First-principles data

## Ni_n (n = 3) on O-precovered W(110) (½ ML O in threefold hollows, 2×1 periodicity)
r²SCAN+rVV10 results
remark: this method missed its lab check; reactions weren't searched for, so a lower one may exist
energy of the surface-bond-breaking configuration relative to the lowest-energy intact configuration: 0.28 eV

## 4-atom Pd cluster on TiN(111) capped by 1 ML F occupying the N sites of the following layer
r²SCAN+rVV10 results
remark: an idealized termination; this method missed its lab check; reactions weren't searched for, so a lower one may exist
energy of the surface-bond-breaking configuration relative to the lowest-energy intact configuration: -0.73 eV